Calculated properties

We ran hybrid DFT (HSE06) on Ca6P2NCl3 [C2/m, monoclinic] and found that its theoretical band gap is 2.57 eV.